Calculated properties

According to ωB97M-V/SMD//B3LYP-D4 with no outer waters, [Bi(NH3)3(H2O)5]³⁺ in aqueous solution (distorted dodecahedral, singlet) has an IAO charge on Bi of 1.71 e, a mean IAO partial charge per coordinated ammonia molecule of 0.27 e, a mean q_IAO per H₂O ligand of 0.09 e and an IAO charge on the most positive H of 0.427 e.